* a-InGaZnO (In:Ga:Zn = 4:1:1), O atom (bonded to 4 In; 2.46 Å from the defect) at interstitial H (charge -1; as a hydroxyl; nearest metals Ga at 2.4 Å, In at 2.7 Å, In at 2.7 Å, In at 2.9 Å and In at 3.1 Å): LAK on r²SCAN geometries (remark: such values missed their lab check; a learned potential made the glass; metals trap two of the electrons, and in HSE06 such forms are almost never as stable as charge +1; includes a lasting rearrangement of the glass) quadrupole coupling C_Q of ¹⁷O 2.58 MHz